compound & symmetry & system & theory & remark & calculated VBM–CBM gap [eV] \\
\hline
SrMg₅Se₆ & C2/m & - & GW (G₀W₀@HSE06) & - & 3.7 \\
Ti₃Fe₂Cu & P4/mmm & - & DFT-PBEsol & - & 0.0 \\
Ba₃Al₂Sn₂(100) surface & Immm & d_slab = 6.9 Å & DFT-HSE06 & - & 0.0 \\
La₂ScTe₂S₂ & I4/mmm & - & DFT-HSE06 & - & 0.0 \\
fergusonite lutetium niobate(110) surface & - & d_slab = 9.3 Å & DFT-HSE06 & - & 5.1 \\
Ti₃Al₇(110) surface & C2/m & d_slab = 11.2 Å & DFT-PBEsol & - & 0.0 \\
La2FeCoO6 & R-3 & (11-20) surface, 8.2 Å film & HSE12 & - & 3.0 \\
PbSnSTe & P2₁/m & - & DFT-r2SCAN & - & 0.7 \\
Nb4Ru5Zn & P4/mmm & - & DFT-PBEsol & - & 0.0 \\
BaAl₂Te₄(100) surface & P4/nbm & d_slab = 4.2 Å & evGW0@r2SCAN & - & 4.8 \\
TiTaAlN(112̄0) surface & P6̄m2 & d_slab = 4.5 Å & DFT-HSE06 & - & 0.0 \\
Ti₄MoBi(010) surface & C2/m & d_slab = 6.8 Å & DFT-PBEsol & - & 0.0 \\
Fe3Co4 & Fmmm & - & DFT-r2SCAN & - & 0.0 \\
AgHg₂AlS₄(100) surface & I4̄2m & d_slab = 11.5 Å & DFT-PBEsol & - & 1.3 \\
Re₂S₃Se & P1̄ & 2D slab, 2-layer & HSE06+D3(BJ) & - & 1.8 \\
Ga6Te3SeS2 & Cm & sheet, 2 layers & HSE06+D3(BJ) & - & 2.2 \\
NaLi3H12Si8O24 & P1 & - & DFT-HSE06 & - & 7.1 \\
Y₆CSe₃S₂(010) surface & C2/m & d_slab = 17.4 Å & DFT-PBEsol & - & 0.0 \\
Tl₂ZrF₆(101̄0) surface & P3̄m1 & d_slab = 10.5 Å & GW (G₀W₀@PBEsol) & doubtful & 8.4 \\
IrCo₄Ni₃(112̄0) surface & P3m1 & d_slab = 5.1 Å & HSE12s & - & 0.0 \\
Li₄BaSrO₄ & C2/m & - & DFT (LDA) & - & 3.3 \\
Sb₄SiSe₄S₄ & Imm2 & - & DFT-HSE06 & - & 1.2 \\
Pd₄CuSn(010) surface & C2/m & d_slab = 12.9 Å & AM05 & - & 0.0 \\
Mo₂SeTe₃ & Cm & 2D slab, 2-layer & rVV10 & - & 0.8 \\